First-principles data

monoclinic HfO2 [P21/c], interstitial Hf, charge -1, spin 1/2, about C1 symmetry, nucleus: Hf with 7 O at 2.12 to 2.28 Å and 1 Hf at 2.65 Å, 2.65 Å from the atom with the most spin; HSE06 (remark: hardly checked against measurements for such a metal; the orbital term is left out, and may be large; the isotropic part lacks core polarization); ¹⁷⁷Hf isotropic hyperfine parameter a$_{iso}$ 69.8 MHz; axial part (A∥ − A$_{iso}$)/2 of the ¹⁷⁷Hf hyperfine tensor 11.2 MHz